Simulation summary

DFT-HSE06 run on Mg₆CdZnO₈ (Fm-3m) finished: total magnetic moment per atom = 0.00 Bohr magnetons per atom